First-principles data

Crystal	System	Method	Remark	Lattice strain perpendicular to the c axis upon cell relaxation [%]	Relative change in lattice parameter per unit dopant concentration [Å³]	Calculated strain-induced band-gap shift (dopant lattice strain only) [eV]
W-site-doped 2H-WS2 (P63/mmc) with an atomic ratio Fe/(W + Fe) of 4.17% (7.7×10²⁰ cm⁻³)	bulk layered host, neutral dopant superlattice, pristine r2SCAN+rVV10 lattice constants, dopant site symmetry -6m2	r2SCAN+rVV10	not checked against measurements; another form is close in energy, and other methods may prefer it	0.114	0.01	-0.013